DFT results

compound  space group  system  method  remark  energy of formation [eV]
Pd2TiSc  P4/mmm  neutral Sc-on-Pd antisite defect, 32-atom host supercell, chemical potentials taken from the elemental phases  vdW-DF3-opt2  doubtful: it includes the strain energy of another functional's geometry  1.8
Ti7HfC2N2  Pmm2  neutral Ti vacancy (site 2 of 5), 36-atom host supercell, chemical potentials taken from the elemental phases  optB88-vdW  doubtful: it includes the strain energy of another functional's geometry  3.9
Al2Ti  P6_3/mmc  neutral Ti vacancy, 36-atom supercell, Ti-rich conditions  MACE-MPA-0 (machine-learned potential)  -  2.5
Ga2MnMo3C2  P3m1  neutral N at an interstitial site, 32-atom host supercell, chemical potentials taken from the elemental phases  MACE-MPA-0 (machine-learned potential)  -  0.3